r2SCAN predicts that BaZnH4 (space group F-43m) has a net magnetization of 0.00 μB per atom. Boltzmann equation in r²SCAN predicts that O3-NaScO$_2$ (temperature: 300) has an average lattice thermal conductivity at 300 K (r2SCAN) of 12.6 W/m·K, a smallest principal value of the lattice thermal conductivity tensor at 300 K from the Boltzmann transport equation with r²SCAN of 6.93 W/m·K, a max/min LTC anisotropy at 300 K (DFT-r2SCAN + BTE) of 2.22, a mean phonon Γ/ω at 300 K (r2SCAN BTE) of 1.7 % and a proportion of κ$_L$ due to wave-like phonon tunnelling at 300 K (Boltzmann equation, r2SCAN) of 2 %. linear response in PBEsol gives Nb$_2$BN (space group Cmcm) an electron-phonon coupling constant λ of 0.49. r2SCAN gives Sr$_2$Pd (space group I4/mmm) an electrical resistivity at 300 K of 19.5 micro-ohm cm.